DFT results

Within DFT-HSE06, an O vacancy with added F near the interface of SiO2 on Si(001) (model 2) (0.8 Å into the Si from interface 1) (remark: one site in one model) is found to have a net spin moment (charge state +1) of 0.00 μB, a length of the F atom's shortest bond, to Si (charge state +1) of 1.749 Å and an intrinsic atomic orbital (IAO) charge of the F atom (charge state +1) of -0.46 e.